Simulation summary

amorphous Ga-Zn-O with Ga:Zn = 1:5, O atom (bonded to 4 Zn; 3.32 Å from the defect) at an O vacancy (charge +2; the missing O was bonded to 1 Ga and 3 Zn; nearest metals Zn at 1.8 Å, Zn at 2.1 Å, Zn at 2.3 Å, Ga at 2.5 Å and Zn at 3.2 Å) | r2SCAN meta-GGA (remark: not checked against measurements; a learned potential made the glass; without the cell's charged background, about 0.2 eV higher per unit of positive charge; with the core hole its sign may differ) | initial-state O 1s binding energy relative to the average for oxygen in the defect-free film 0.79 eV | change in the atom's initial-state O 1s binding energy on introducing the defect 0.41 eV
HfZrO4 (Pc), S on O's site, on the O site with 2 Hf + 1 Zr neighbours at a mean 2.11 Å, net spin 0 μB at charge +4 and 1 μB at charge +3, in a metastable form at charge +4 | HSE06 hybrid DFT (remark: it has rearranged away from the named sites; one charge is never the lowest (negative U); such barriers missed their lab check, and real ones can be far lower) | E$_{b}$,n (classical, CC diagram, q = +4 before capture) 1.41 eV | nonradiative electron capture barrier in the Marcus approximation, charge state +4 before capture 0.37 eV
heavily doped GaSb (F-43m) with 3.12% substitution of Ga by Mg ([Mg] = 5.5×10²⁰ cm⁻³), neutral dopants in a periodic supercell, lattice constants fixed at the undoped r2SCAN+rVV10 values, without SOC | TASK on r2SCAN geometries (remark: the same calculation in HSE06 missed its lab check) | BM shift (undoped host, RBA, same hole density p) 0.504 eV | hole optical mass from rigid-band filling of the pure host to the same carrier concentration 0.306 m₀ | unscreened Drude plasma frequency of the pure host with equivalent rigid-band hole doping 1.57 eV
C (Fd$\bar{3}$m), $\mathrm{Ge_{C}}$–$\mathrm{N_{C}}$ complex, charge 0, spin 1/2, about Cs symmetry, nucleus: Ge with 1 N at 1.73 Å and 3 C at 1.77 to 1.79 Å, part of the defect, 2.69 Å from the atom with the most spin | HSE06 hybrid DFT | ⁷³Ge quadrupolar coupling constant -52.0 MHz | quadrupole asymmetry parameter 0.04 | Voronoi atomic spin population ρ 0.001 electrons | integrated p spin density inside the atomic PAW sphere -0.003 electrons | integrated d spin density inside the atomic PAW sphere 0.001 electrons
interstitial H in amorphous In-Mg oxide (In:Mg = 5:1) | r2SCAN meta-GGA (remark: a learned potential made the glass; the activation energy is too high, to judge by measurements on In-Ga-Zn oxides) | SD across samples of the long-range migration barrier (from the deepest site), charge +1 0.27 eV
the aqueous cleavage of the Si-N bond of Si(NHSiH3)(NH2)2-NH2 (a cluster model of silicon nitride) by H3PO4, 3 further explicit waters, etchant at 1 mol/L, associative path | ωB97M-V/C-PCM//B3LYP-D4 (remark: this method missed its lab check; in ωB97M-V/SMD it lies below a neighboring minimum, so is no barrier from that side) | ΔG‡ of TS2 (2 H transfers) measured from the separated reactants at 25 °C -14.7 kJ mol⁻¹
Si dangling bond (backed by one Ge, one O and one Si) with added OH near the interface of HfO2/SiO2 on Si0.5Ge0.5(001) strained to Si, d = 0.4 Å from interface 4 into Si$_{0.5}$Ge$_{0.5}$, lower Si$_{0.5}$Ge$_{0.5}$(001)/SiO$_{2}$ interface | HSE06 hybrid DFT (remark: one site in one model) | net spin magnetic moment in charge state 0 0.00 Bohr magnetons
6-atom Co cluster on α-cristobalite SiO$_{2}$(101) at 4.9 Cl nm⁻², putative global minimum, unreacted with the surface | rev-vdW-DF2 (remark: the same calculation in r2SCAN+rVV10 missed its lab check; rests on an intact structure that is metastable against reacting with the surface) | E$_{f}$/atom, referenced to the bulk metal 2.27 eV | energy released per atom on forming the adsorbed cluster from free gas-phase atoms (positive if exothermic) 2.90 eV | fragmentation energy into adsorbed clusters of 4 and 2 atoms 4.64 eV | fragmentation energy into adsorbed clusters of 3 and 3 atoms 4.84 eV
GaAs (F-43m) with Ca on 1.56% of the Ga sites (3.4×10²⁰ cm⁻³), periodic array of neutral dopants, at the undoped r2SCAN lattice, no spin-orbit coupling | TASK on r2SCAN geometries (remark: not checked against measurements) | E$_{VBM}$ − E$_{F}$ 0.112 eV | Fermi level position below the conduction band minimum 1.632 eV
fluorine-passivated Si(100)-2×1 surface with one fluorine atom on each dimer atom, etch step (*Si)2(*SiF)SiF + HF(g) → (*Si)2SiF2 + *SiHF (HF breaking the Si-Si dimer bond; biaxially strained by +2%), 1.23 nm² surface cell | HSE06-D3(BJ)//r2SCAN+rVV10 (remark: not checked against measurements) | reactant adsorption energy (negative if bound) -0.33 eV
surface reaction CH$_{3}$CH(CH$_{3}$)NH* → CH$_{3}$CH(CH$_{3}$)N* + H* over θ-CuAl$_{2}$(101) (Al/Cu termination) | harmonic transition-state theory on RPBE//rev-vdW-DF2 | log10 k$_{fwd}$ (s⁻¹) at 200 °C -1.0 | log10 k$_{fwd}$ (s⁻¹) at 300 °C 1.5 | log10 k$_{fwd}$ (s⁻¹) at 400 °C 3.3 | log₁₀(k_−1/s⁻¹), reverse step, per site with θ = 1 for each reacting adsorbate, T = 300 °C 1.4
pristine GaN(10$\bar{1}$0), C atom (in C4H10AlO; bonded to H, O and 2 C) of reacted AlMe2(OiPr) (split into C4H10AlO (on Ga and N) and CH3 (on Ga)), surface concentration Γ = 1.01 nm⁻² | HSE06 ΔSCF on r2SCAN+rVV10 geometries (remark: not checked against measurements; other products may be lower) | C 1s XPS chemical shift vs. C bonded to H, O and 2 C in gaseous dimethylaluminium isopropoxide -0.29 eV
Si vacancy decorated with H near the interface of a SiO$_{2}$ overlayer on the polar faces of 4H-SiC, depth 0.7 Å in the 4H-SiC, SiO$_{2}$ on Si-face (0001), interface 1 | r2SCAN meta-GGA (remark: one site in one model; a metastable level in HSE06; the passivant doesn't stay bonded at the defect; the defect moves or rebonds away from this site; includes a wider rearrangement of the stack; its depth differs with its charge; a broken-symmetry spin state; the same calculation in HSE06 missed its lab check) | Fermi level above the 4H-SiC VBM at which charge states +2 and +1 have equal formation energy 0.54 eV
transition state of the gas-phase silylation Ni(Me-amd)2 + Si2H6 → Ni(Me-amd)(SiH3) + SiH3N(C(CH3)(NCH3))(CH3), singlet path, step 1 of 2; Me-amd: N,N'-dimethylacetamidinate | ωB97X-D3(BJ) (remark: spin-contaminated) | Si–N separation for the bond created by the reaction 2.63 Å | Mayer bond order for the silicon–nitrogen bond established in the course of the reaction 0.09
substitutional N on an O site near the amorphous Al$_{2}$O$_{3}$/amorphous InGa$_{3}$Zn$_{2}$O$_{8}$ interface, interface 1, depth 0.2 Å into a-InGa$_{3}$Zn$_{2}$O$_{8}$, CN(Al) = 1, CN(Ga) = 1, CN(Zn) = 1 | TASK (remark: one site in one model; includes a wider rearrangement of the stack; not converged with the cell's size; the same calculation in HSE06 missed its lab check) | defect effective U parameter centered on charge state +1 -1.03 eV
sinoite (Si$_{2}$N$_{2}$O), $\mathrm{Al_{Si}}$–$\mathrm{Al_{Si}}$ complex, charge -1, spin 1/2, about C1 symmetry, nucleus: N with 2 Si at 1.68 to 1.70 Å and 1 Al at 1.82 Å, 2.85 Å from the atom with the most spin | PBEsol on HSE06 geometries | isotropic hyperfine parameter A$_{iso}$ of ¹⁴N 6.32 MHz | ¹⁴N anisotropic hyperfine constant b (A∥ = a + 2b) 3.45 MHz | ¹⁴N quadrupole coupling constant e²qQ/h -1.18 MHz | Voronoi atomic spin population ρ 0.070 electrons
1L PbGeSe$_{2}$ (SnS-type, Ge/Se upper sublayer, Pb/Se lower sublayer) with a neutral 180° domain wall, wall seeded at an upper-metal atomic row, 2 walls per 10 cells | GGA-PBEsol (remark: not checked against measurements; the wall may be at a saddle, and functionals differ widely) | σ$_{DW}$ (negative if stripe domains are more stable) 37.79 meV/Å | domain wall thickness from the maximum gradient between adjacent rows 6.4 Å | peak polar displacement between the walls normalised to that of the uniformly polarised layer 1.11
the first intermediate in the aqueous cleavage of the Si-O bond of Si(OH)2F-OSi(OH)3 (a cluster model of SiO2) by water, 6 further explicit waters, in pure water, associative path; at this point: adduct | ωB97M-V/SMD//B3LYP-D4 | Wiberg index of the scissile Si–O bond to the leaving group 0.69 | intrinsic atomic orbital (IAO) charge on the Si center 1.93 e | intrinsic atomic orbital (IAO) charge of the departing oxygen -1.03 e
TiN(111), with a full layer of O in the places of the next N, and H on one O in three, reaction O-H* + ZnEt2 → O-ZnEt* + C2H6 (first ligand exchange), 0.93 nm² surface cell | rev-vdW-DF2//r2SCAN+rVV10 (remark: not checked against measurements) | adsorption energy before reaction (negative if bound) -0.56 eV | energy of the separated products relative to the separated reactants -1.58 eV | reaction energy at the most stable site found, from separated reactants to separated products -1.64 eV | energy of the adsorbed products relative to the separated reactants, before desorption -1.87 eV | product desorption energy 0.28 eV
A-La$_{2}$O$_{3}$, $\mathrm{N_{O}}$–$\mathrm{V_{O}}$ complex, charge 0, spin 1/2, on the O site with 6 La at a mean 2.73 Å and the O site with 4 La at a mean 2.39 Å, about Cs symmetry, nucleus: O with 4 La at 2.30 to 2.45 Å, 2.3 Å from the atom with the most spin | PBEsol on HSE06 geometries | a$_{iso}$(¹⁷O) -4.94 MHz | ¹⁷O anisotropic hfi parameter (A∥ − a)/2 -0.63 MHz | oxygen-17 quadrupole coupling constant (QCC) -0.44 MHz | Voronoi atomic spin population ρ 0.005 electrons
reaction AlH3(N(CH3)3)* → AlH2(N(CH3)3)* + H* on Al-terminated Al3Ta(110) precovered with 8.6 CH3O per nm², surface cell area 1.4 nm² | rev-vdW-DF2 (remark: this method missed its lab check on clean surfaces' barriers; an adsorbed state may be short-lived; it may split as it lands; the layer has a lower arrangement that the search missed; the surface itself rearranges; the layer rearranges into a higher form than its reference, and a lower one may exist; only an estimate, as no saddle converged) | E$_{a}$ from the adsorbed reactant 0.50 eV
amorphous Al$_{2}$O$_{3}$ on an amorphous SiO$_{2}$ substrate, O atom (bonded to 3 Al at 1.78 to 1.80 Å; 2.3 Å from the defect's centre; 2.8 Å into the amorphous Al2O3 from the interface) at an O vacancy (charge +1; spin moment 1 μB; 2.6 Å into the amorphous Al2O3 from the interface) in a stack | r2SCAN ΔSCF on HSE06 geometries (remark: atoms' shifts narrowly missed their lab check; one small model of the interface; the mean of any spin-split line; not converged with the cell's size) | ΔE$_{B}$(O 1s) referenced to the average line position inside the a-Al$_{2}$O$_{3}$ layer without the defect 1.32 eV
TiN(111)/o-Hf$_{0.5}$Zr$_{0.5}$O$_{2}$/TiN(111) capacitor with 5.6 excess O atoms/nm², Y on Hf's site (2.9 Å into the orthorhombic Hf0.5Zr0.5O2 from the electrode's outer plane that the polarization points towards; nearest its centre are Y at 0.0 Å, O at 2.2 Å and O at 2.2 Å) in a stack | PBEsol on r2SCAN geometries (remark: atoms' shifts narrowly missed their lab check; one small model of the interface; the oxide has a head-to-head domain wall) | change in O 1s binding energy on introducing the defect (initial-state model, 2-atom average at 2.2 Å from the defect centre) -0.30 eV | mean defect-induced chemical shift of the oxygen 1s binding energy (initial state, 2 atoms, lower-valued of 2 environments at 2.3 Å from the defect centre) -0.33 eV | initial-state O 1s BE shift due to the defect for the atom with the higher of 2 distinct values 2.3 Å from its center -0.23 eV | defect-induced initial-state O 1s core-level shift for one atom 2.4 Å from the defect center -0.15 eV | defect-induced initial-state O 1s core-level shift for one atom 2.7 Å from the defect center -0.02 eV | defect-induced initial-state Ti 2p core-level shift for one atom 3.0 Å from the defect center -0.06 eV
MgZnO2 (Pmc21), Au on Zn's site, an ordered alloy | HSE06 hybrid DFT (remark: spin-orbit coupling matters here, and is left out; less sure for a partly filled d or f shell; the host's gap may be too narrow) | (2+/+) double donor level above the valence band 0.45 eV | (2+/+) double donor level below the conduction band 3.42 eV | (+/0) donor level above the valence band 1.47 eV | (+/0) donor level below the conduction band 2.40 eV | (0/−) acceptor level above the valence band 2.15 eV | (0/−) acceptor level below the conduction band 1.72 eV